First-principles data

We ran r²SCAN on TiVPt2 (P4/mmm, tetragonal) and found that its imaginary dielectric function ε2 (interband only) at 0.5 eV is 37, its imaginary dielectric function ε2 (interband only) at 0.75 eV is 39, its imaginary dielectric function ε2 (interband only) at 1 eV is 34, its imaginary dielectric function ε2 (interband only) at 1.25 eV is 38, its imaginary dielectric function ε2 (interband only) at 1.5 eV is 45 and its imaginary dielectric function ε2 (interband only) at 2 eV is 33.